First-principles data

[revTPSS] cubic CoSe2 (space group Pa-3, #205) (remark: doubtful: it includes the strain energy of another functional's geometry): formation energy = -0.30 eV/atom [expt.: formation enthalpy -105.5 kJ/mol (298.15 K, selected mean of calorimetric and electrochemical cell values)]
[PET-OMat-S+D3(BJ) (machine-learned potential)] Ga2Sb2S3Te3 (space group Cm, #8): formation energy = -0.32 eV/atom
[PBE] ZnSnPbCl6 (space group P312, #149) (remark: doubtful: it includes the strain energy of another functional's geometry): formation energy = -1.05 eV/atom
[MACE-MPA-0 (machine-learned potential)] TiIr4Al (space group F-43m, #216): formation energy = -0.21 eV/atom
[PBE] Tb2Co7B3 (space group P6/mmm, #191): formation energy = -0.40 eV/atom
[PBE] Pb3C2Ge (space group P3m1, #156): formation energy = 1.16 eV/atom
[PBE] Na5AgF6 (space group P2/m): formation energy = -2.40 eV/atom
[PBE+U] MnVO4 (space group Imma, #74): formation energy = -2.19 eV/atom